Calculated properties

compound & symmetry & case & lab value & theory & remark & result \\
\hline
WPt2 & I4/mmm, #139 & - & - & HISS+SOC & doubtful & average band velocity magnitude at EF 3.346 10⁵ m/s \\
LiLa2CuO2S2 & P-4m2 & -1.6% biaxial strain in the (100) plane & - & HISS & - & calculated Eg 3.73 eV \\
LaZrGe & P4/nmm, #129 & - & - & PBEsol & - & calculated Eg 0.00 eV \\
GaAl2BAs4 & P3m1, #156 & in the GaAl2BP4 lattice & - & r2SCAN & - & frequency of the lowest Γ-point optical mode (negative values denote imaginary frequencies) 41.79 cm⁻¹ \\
Mg2HfIn & P4/mmm, #123 & - & - & HSE06 & - & elastic stiffness constant C13 40.02 GPa; elastic stiffness constant C33 118.3 GPa; elastic stiffness constant C44 58.67 GPa; Poisson's ratio (Hill) 0.223; polycrystalline longitudinal sound velocity 4.514 km s⁻¹; polycrystalline transverse sound velocity 2.695 km s⁻¹ \\
Bi2Br4ICl & Cm, #8 & - & - & HSE06+D3 & - & mass density 4.897 g/cm^3; mean nearest-neighbour distance 2.837 Å; a-axis length 7.256 Å; cell length b 12.61 Å; c-axis lattice parameter 7.122 Å; β angle of the conventional unit cell 110.5 ° \\
Heusler HfPd2Sn & Fm-3m, #225 & - & - & PBEsol & - & heat of formation -0.74 eV/atom \\
Nb2VFe3Ir3Ni3 & P-1, #2 & - & - & r2SCAN & doubtful & heat of formation -0.32 eV/atom \\
In2AlP2As & I-4m2, #119 & -0.8% (001) biaxial strain & - & r2SCAN & - & E_strain 1.038 meV/atom; average in-plane stress (tensile positive) -0.838 GPa \\
ZnCN2 & I-4m2 & - & - & PBEsol & - & Debye temperature from elastic wave velocities 344.6 K \\
In4GaAs3Sb2 & R3m & at 3 GPa & - & PBEsol & - & volume per atom 28.1 Å^3/atom \\
theta-Al2Cu & I4/mcm, #140 & - & formation enthalpy -40.2 kJ/mol (θ) & SCAN & doubtful: it includes the strain energy of another functional's geometry & heat of formation -0.26 eV/atom \\